First-principles data

formula	space group	case	method	remark	DOS within ~0.4 eV of E_F [states/eV per atom]
HfZr2Se3Te3	P3m1	neutral Zr vacancy (next to 3 Se and 3 Te), 36-atom cell	HSE06+D3(BJ)	-	0.153
Cu7Zn	Fm-3m	neutral vacancy on the copper sublattice (V_{Cu}) (next to 10 Cu and 2 Zn), 32-atom cell	PBEsol	-	0.304
ScSnO2	R-3m	-	HSE06	-	0.110
4H-silver	-	substitutional iridium impurity (Ir_{Ag}) (site 2 of 2), 1 in 36	r2SCAN+rVV10+SOC	doubtful: the k-mesh, or the interpolation on it, may be too coarse	0.311
Ti3CuAl2	P2/m	neutral aluminum-on-copper antisite defect (Al_{Cu}), 24-atom cell	LDA	-	0.931
CrB-type zirconium monosilicide	-	aluminum substituting for silicon (Al_{Si}), 1 in 12	PBEsol	-	0.318
rock-salt titanium nitride	Fm-3m	lutetium substituting for titanium (Lu_{Ti}), 1 in 16	PBEsol+U+SOC	-	0.384
Mg2Rh6C	Fm-3m	-	PBEsol	-	0.750